DFT results

hydroxyl-covered monoclinic ZrO2(001) with a bridging OH density of 7.5 × 10¹⁴ cm⁻², C atom (in C9H21O3Ti; bonded to H, O and 2 C; one of 3 alike) of the adsorbed product of the step O-H* + Ti(OiPr)4 → O-Ti(OiPr)3* + iPrOH, coverage 0.93 × 10¹⁴ cm⁻² by r2SCAN ΔSCF on r2SCAN+rVV10 geometries (remark: not checked against measurements; the product may have lower forms) -> core-level C 1s binding-energy shift (relative to C bonded to H, O and 2 C in gaseous Ti(OiPr)4) -0.40 eV, initial-state part of the C 1s shift (relative to C bonded to H, O and 2 C in gaseous Ti(OiPr)4) 0.56 eV, final-state (screening) part of the C 1s shift (relative to C bonded to H, O and 2 C in gaseous Ti(OiPr)4) -0.96 eV
β-Si3N4(10-10) (4.5 NH2/nm², 4.5 NH/nm²), C atom (bonded to 3 H and C; one of 2 alike) of intact adsorbed ZnEt2, coverage 0.76 × 10¹⁴ cm⁻² by PBEsol ΔSCF on r2SCAN+rVV10 geometries (remark: not checked against measurements) -> core-level C 1s binding-energy shift (relative to C bonded to 3 H and C in gaseous ZnEt2) -1.78 eV
RuAl(110) (clean surface), C atom (bonded to 3 H and Pt, and to Ru of the surface) of intact adsorbed Pt(MeCp)Me3, coverage 1.00 × 10¹⁴ cm⁻² by PBEsol ΔSCF on r2SCAN+rVV10 geometries (remark: not checked against measurements; partly dissociated, with a bond stretched by over 18%; at best metastable, as a reacted form is lower) -> core-level C 1s binding-energy shift (relative to C bonded to 3 H and Pt in gaseous Pt(MeCp)Me3, after adding the adsorbate-free surface's work function) -0.82 eV
bare Ru(0001), C atom (bonded to O and 2 C; one of 3 alike) of intact adsorbed Ru(acac)3, coverage 0.63 per nm² by PBEsol ΔSCF on r2SCAN+rVV10 geometries (remark: not checked against measurements; partly dissociated, with a bond stretched by over 18%) -> core-level C 1s binding-energy shift (relative to C bonded to 4 H in gaseous CH4, after adding the adsorbate-free surface's work function) 0.31 eV
hydroxylated (-111) surface of monoclinic HfO2 with 2.3 terminal and 2.3 bridging OH groups per nm², C atom (in C2CoNO3; bonded to O and Co; one of 2 alike) of the adsorbed product of the step Co(CO)3(NO) → Co(CO)2(NO)* + CO, coverage 0.76 × 10¹⁴ cm⁻² by PBEsol ΔSCF on r2SCAN+rVV10 geometries (remark: not checked against measurements; the product may have lower forms; less sure, as electrons probably drifted into a level that the hole pulls down) -> core-level C 1s binding-energy shift (relative to C bonded to O and Co in gaseous Co(CO)3(NO)) -1.85 eV
low-cristobalite SiO2 (101) facet terminated by single silanols at 4.9/nm², C atom (in C5H14OSbSiTe; bonded to 3 H and C) of the adsorbed product of the step O-Sb(OEt)2* + Te(SiMe3)2 → O-Sb(OEt)(Te(SiMe3))* + SiMe3(OEt) (earlier: Sb(OEt)3 binds at O-H and loses OEt as EtOH), coverage 0.61 × 10¹⁴ cm⁻² by r2SCAN ΔSCF on r2SCAN+rVV10 geometries (remark: not checked against measurements; the product may have lower forms; less sure, as electrons probably drifted into a level that the hole pulls down) -> core-level C 1s binding-energy shift (relative to C bonded to 3 H and C in gaseous Sb(OEt)3) -0.16 eV, final-state (screening) part of the C 1s shift (relative to C bonded to 3 H and C in gaseous Sb(OEt)3) -0.70 eV
bare NiSi(010), in the setting Pnma, whose b is the shortest axis, C atom (bonded to N and 3 C) of intact adsorbed tBuNH2, coverage 0.89 per nm² by RPBE ΔSCF on r2SCAN+rVV10 geometries (remark: not checked against measurements; the thin slab distorts; the surface is metastable, as it has a lower form; the hole is probably overscreened in this small cell) -> core-level C 1s binding-energy shift (relative to C bonded to N and 3 C in gaseous tBuNH2, after adding the adsorbate-free surface's work function) 0.12 eV
bare hexagonal La2O3(0001) surface, C atom (bonded to 3 H and C) of intact adsorbed acetic acid, coverage 0.83 × 10¹⁴ cm⁻² by HSE06 ΔSCF on r2SCAN+rVV10 geometries (remark: not checked against measurements; at best metastable, as a reacted form is lower; a little less sure, as it converged slowly) -> core-level C 1s binding-energy shift (relative to C bonded to 3 H and C in gaseous AcOH) -2.25 eV
hydroxylated anatase TiO2 (001) facet with 4.7 singly coordinated OH groups per nm², C atom (in C6H18N3Zr; bonded to 3 H and N; one of 6 alike) of the adsorbed product of the step O-H* + Zr(NMe2)4 → O-Zr(NMe2)3* + HNMe2, coverage 0.78 × 10¹⁴ cm⁻² by r2SCAN ΔSCF on r2SCAN+rVV10 geometries (remark: not checked against measurements; the real surface's full reconstruction is left out; the product may have lower forms) -> core-level C 1s binding-energy shift (relative to C bonded to 3 H and N in gaseous Zr(NMe2)4, a mean over 8 such atoms) -0.13 eV, initial-state part of the C 1s shift (relative to C bonded to 3 H and N in gaseous Zr(NMe2)4, a mean over 8 such atoms) 1.16 eV, final-state (screening) part of the C 1s shift (relative to C bonded to 3 H and N in gaseous Zr(NMe2)4, a mean over 8 such atoms) -1.29 eV
amorphous Ta2O5 with 4.7 OH per nm², C atom (in C9H24N3Zr; bonded to 3 H and C; one of 3 alike) of the adsorbed product of the step O-H* + Zr(NEtMe)4 → O-Zr(NEtMe)3* + HNEtMe, coverage 0.79 per nm² by HSE06 ΔSCF on r2SCAN+rVV10 geometries (remark: not checked against measurements; one small patch, and a learned potential made the glass; the surface is metastable, as it has a lower form; the product may have lower forms) -> core-level C 1s binding-energy shift (relative to C bonded to 3 H and C in gaseous Zr(NEtMe)4) -0.69 eV
2×1-reconstructed Si(100) slab with both atoms of every dimer singly Cl-terminated, C atom (in CH3; bonded to 3 H, and to Si of the surface) of reacted Hf(MeCp)2Me(OMe) (split into C13H17ClHfO (with Cl from the slab, with no bond to the surface) and CH3 (on Si)), coverage 0.42 × 10¹⁴ cm⁻² by PBEsol ΔSCF on r2SCAN+rVV10 geometries (remark: not checked against measurements; other products may be lower) -> core-level C 1s binding-energy shift (relative to C bonded to 3 H and Hf in gaseous Hf(MeCp)2Me(OMe)) 0.65 eV
C in Fd-3m, Rh_C defect, charge +1, atom: C with 4 C at 1.50 to 1.56 Å and 1 Rh at 2.57 Å, 2.6 Å from the defect by r2SCAN ΔSCF (remark: such values missed their lab check; one k-point can split like atoms by about 0.3 eV) -> core-level C 1s binding-energy shift (relative to the perfect crystal) 0.84 eV, initial-state part of the C 1s shift (relative to the perfect crystal) 0.91 eV, final-state (screening) part of the C 1s shift (relative to the perfect crystal) -0.07 eV
bare Ir(111) surface, C atom (bonded to N and 3 C) of intact adsorbed tBuNH2, coverage 0.98 × 10¹⁴ cm⁻² by RPBE ΔSCF on r2SCAN+rVV10 geometries (remark: not checked against measurements) -> core-level C 1s binding-energy shift (relative to C bonded to N and 3 C in gaseous tBuNH2, after adding the adsorbate-free surface's work function) 0.05 eV
bare Al(111) surface, C atom (bonded to 2 C and O, and to Al of the surface) of intact adsorbed hexafluoroacetylacetone (enol), coverage 0.91 × 10¹⁴ cm⁻² by r2SCAN ΔSCF on r2SCAN+rVV10 geometries (remark: not checked against measurements) -> core-level C 1s binding-energy shift (relative to C bonded to O and 2 C in gaseous Hhfac, 1.31, 1.36 and 1.52 Å from its heavy neighbours, after adding the adsorbate-free surface's work function) -4.08 eV, initial-state part of the C 1s shift (relative to C bonded to O and 2 C in gaseous Hhfac, 1.31, 1.36 and 1.52 Å from its heavy neighbours, after adding the adsorbate-free surface's work function) -1.53 eV, final-state (screening) part of the C 1s shift (relative to C bonded to O and 2 C in gaseous Hhfac, 1.31, 1.36 and 1.52 Å from its heavy neighbours, after adding the adsorbate-free surface's work function) -2.55 eV
GaN(10-10), with one OH on each top Ga and one H on each top N, C atom (in C8H25HfN4; bonded to 3 H and N; one of 8 alike) of reacted Hf(NMe2)4 (split into C6H18HfN3 (on O) and C2H7N (with H from the slab, with no bond to the surface)), coverage 1.01 per nm² by r2SCAN ΔSCF on r2SCAN+rVV10 geometries (remark: not checked against measurements; other products may be lower) -> core-level C 1s binding-energy shift (relative to C bonded to 3 H and N in gaseous Hf(NMe2)4, a mean over 8 such atoms) -0.98 eV, initial-state part of the C 1s shift (relative to C bonded to 3 H and N in gaseous Hf(NMe2)4, a mean over 8 such atoms) -0.03 eV, final-state (screening) part of the C 1s shift (relative to C bonded to 3 H and N in gaseous Hf(NMe2)4, a mean over 8 such atoms) -0.95 eV
clean surface of Al2O3 in the amorphous phase, C atom (in C5H7O2; bonded to 3 H and C; one of 2 alike) of reacted acetylacetone (enol) (split into C5H7O2 (on Al) and H (on O)), coverage 0.90 × 10¹⁴ cm⁻² by HSE06 ΔSCF on r2SCAN+rVV10 geometries (remark: not checked against measurements; one small patch, and a learned potential made the glass; other products may be lower) -> core-level C 1s binding-energy shift (relative to C bonded to 3 H and C in gaseous Hacac, a mean over 2 such atoms) 0.24 eV
SiO2 on the {0001} faces of 4H-SiC, C atom (bonded to 3 Si at 1.79 to 1.80 Å; 2.0 Å from the defect's centre; 5.9 Å into the 4H-SiC from the interface at the C face (000-1) of 4H-SiC) at a Si vacancy (charge -2; spin moment 2 μB; 3.8 Å into the 4H-SiC from the interface at the C face (000-1) of 4H-SiC) in a stack by r2SCAN ΔSCF on HSE06 geometries (remark: atoms' shifts narrowly missed their lab check; one small model of the interface; the mean of any spin-split line) -> core-level C 1s binding-energy shift (relative to the mean line inside the 4H-SiC without the defect) -2.56 eV
MgO(100) (clean surface), C atom (bonded to H, O and 2 C) of intact adsorbed iPrOH, coverage 0.71 × 10¹⁴ cm⁻² by PBEsol ΔSCF on r2SCAN+rVV10 geometries (remark: not checked against measurements) -> core-level C 1s binding-energy shift (relative to C bonded to H, O and 2 C in gaseous iPrOH) -1.01 eV
0.5 ML O(3-fold hollow)/Mo(110)-(2×1), C atom (bonded to 2 H, O and C; C-O 1.47 Å, C-C 1.51 Å; one of 2 alike) of intact adsorbed Si(OEt)4, coverage 0.89 × 10¹⁴ cm⁻² by RPBE ΔSCF on r2SCAN+rVV10 geometries (remark: not checked against measurements; at best metastable, as a reacted form is lower) -> core-level C 1s binding-energy shift (relative to C bonded to 2 H, O and C in gaseous Si(OEt)4, after adding the adsorbate-free surface's work function) -0.60 eV
bare Cu(111) surface, C atom (in C6H14N; bonded to 3 H and C; one of 4 alike) of the adsorbed product of the step SiH3(NiPr2) → SiH3* + NiPr2*, coverage 1.14 × 10¹⁴ cm⁻² by PBEsol ΔSCF on r2SCAN+rVV10 geometries (remark: not checked against measurements; the product may have lower forms) -> core-level C 1s binding-energy shift (relative to C bonded to 3 H and C in gaseous SiH3(NiPr2), after adding the adsorbate-free surface's work function) -1.18 eV
AlN(10-10) (clean surface), C atom (in C4H10Ga; bonded to 2 H, C and Ga; one of 2 alike) of reacted GaEt3 (split into C4H10Ga (on Al and N) and C2H5 (on Al)), coverage 1.08 × 10¹⁴ cm⁻² by r2SCAN ΔSCF on r2SCAN+rVV10 geometries (remark: not checked against measurements; other products may be lower) -> core-level C 1s binding-energy shift (relative to C bonded to 2 H, C and Ga in gaseous GaEt3) -0.14 eV, initial-state part of the C 1s shift (relative to C bonded to 2 H, C and Ga in gaseous GaEt3) 1.12 eV, final-state (screening) part of the C 1s shift (relative to C bonded to 2 H, C and Ga in gaseous GaEt3) -1.26 eV
hydroxylated rutile SnO2(110) with terminal OH groups at 4.7 per nm² and bridging OH groups at 4.7 per nm², C atom (in C2H6GaO; bonded to 3 H and C) of the adsorbed product of the step O-GaEt2* + H2O → O-GaEt(OH)* + C2H6 (earlier: GaEt3 binds at O-H and loses Et as C2H6), coverage 0.78 × 10¹⁴ cm⁻² by HSE06 ΔSCF on r2SCAN+rVV10 geometries (remark: not checked against measurements; the product may have lower forms) -> core-level C 1s binding-energy shift (relative to C bonded to 3 H and C in gaseous GaEt3) -0.51 eV
bare Rh(111), C atom (bonded to 3 H and Pt; one of 2 alike) of intact adsorbed Pt(MeCp)Me3, coverage 1.01 per nm² by PBEsol ΔSCF on r2SCAN+rVV10 geometries (remark: not checked against measurements; partly dissociated, with a bond stretched by over 18%) -> core-level C 1s binding-energy shift (relative to C bonded to 3 H and Pt in gaseous Pt(MeCp)Me3, after adding the adsorbate-free surface's work function) -0.85 eV
hydroxylated bixbyite Y2O3(111), with 3.1 bridging OH per nm², C atom (in C2H6Al; bonded to 3 H and Al; C-Al 1.97 Å) of the adsorbed product of the step O-H* + AlMe3 → O-AlMe2* + CH4, coverage 0.52 per nm² by PBEsol ΔSCF on r2SCAN+rVV10 geometries (remark: not checked against measurements; the product may have lower forms) -> core-level C 1s binding-energy shift (relative to C bonded to 3 H and Al in gaseous AlMe3) -2.47 eV